Computed values

With r²SCAN, we obtain for interstitial boron in a stack of amorphous Al2O3 sandwiched between Mo(110) electrodes (1.6 Å from the terminating plane of the electrode at interface 1, density per area 8.9×10¹³ cm⁻²) (remark: one site in one model; includes a wider rearrangement of the stack; another form of the defect shifts it differently; only its sign was checked against measurements) a shift in electron barrier height (positive if the EWF increases) of -0.16 eV.

Calculations on interstitial N in a stack of monoclinic HfO2(010) between TiN(001) electrodes (2.1 Å from the electrode's outer plane at interface 1, 9.4×10¹³ per cm²) with GGA-PBEsol (remark: one site in one model; the defect moves or rebonds away from this site; includes a wider rearrangement of the stack; only its sign was checked against measurements) yield a shift in electron barrier height (positive if the EWF increases) of 0.47 eV.

Calculations on N on O's site in a stack of amorphous HfO2 between TaN(001) electrodes with 4.8 more O per nm² (2.1 Å from the electrode's outer plane at interface 1, at a site bonded to 2 Hf + 1 Ta, 8.0×10¹³ per cm²) with GGA-PBEsol (remark: one site in one model; includes a wider rearrangement of the stack; only its sign was checked against measurements) yield a shift in electron barrier height (positive if the EWF increases) of 0.05 eV.

Calculations on Al on N's site in a stack of monoclinic ZrO2(010) between TiN(001) electrodes with 5.5 more O per nm² (2.0 Å from the electrode's outermost atomic layer at interface 1, bonded to 5 Ti, 9.2×10¹³ cm⁻²) with r²SCAN (remark: one site in one model; the defect moves or rebonds away from this site; includes another atom's leaving its site; only its sign was checked against measurements) yield a shift in electron barrier height (positive if the EWF increases) of -0.37 eV.

With LAK, we obtain for carbon substituted for nitrogen in a stack of orthorhombic Hf0.5Zr0.5O2 sandwiched between TiN(111) electrodes with 5.6 extra oxygen atoms per square nanometer (within the electrode, d = 1.1 Å from interface 1, site with 6 Ti bonds, 6.3×10¹³ cm^-2) (remark: one site in one model; the oxide holds a little charge at the Fermi level; only its sign was checked against measurements) a shift in electron barrier height (positive if the EWF increases) of 0.00 eV.

Calculations on an O vacancy in a stack of monoclinic HfO2(010) between Pt(111) electrodes (2.1 Å from the electrode's outer plane at interface 2, at a site bonded to 3 Hf + 1 Pt, 9.4×10¹³ per cm²) with HSE (remark: one site in one model; run without spin; only its sign was checked against measurements) yield a shift in electron barrier height (positive if the EWF increases) of -0.36 eV.

Calculations on substitutional C at the O site in an amorphous HfO2 stack between Ti3AlC(001) electrodes (outermost electrode layer at interface 1, site coordinated by 1 Al + 2 Hf, 7.2×10¹³ cm⁻²) with r²SCAN (remark: one site in one model; the defect moves or rebonds away from this site; includes a wider rearrangement of the stack; another form of the defect shifts it differently; the oxide holds a little charge at the Fermi level; only its sign was checked against measurements) yield a shift in electron barrier height (positive if the EWF increases) of 0.14 eV.

Calculations on interstitial O in a stack of orthorhombic Hf0.5Zr0.5O2 between W(001) electrodes with 6.0 more O per nm² (3.0 Å deep in the electrode from interface 1, areal density 7.5×10¹³ cm⁻²) with r²SCAN (remark: one site in one model; includes a wider rearrangement of the stack; only its sign was checked against measurements) yield a shift in electron barrier height (positive if the EWF increases) of -0.01 eV.

Calculations on an N vacancy in a stack of amorphous Al2O3 between TiN(001) electrodes with 5.2 more O per nm² (4.3 Å inside the electrode from interface 1, at a site bonded to 6 Ti, 8.6×10¹³ per cm²) with GGA-PBEsol (remark: one site in one model; only its sign was checked against measurements) yield a shift in electron barrier height (positive if the EWF increases) of -0.02 eV.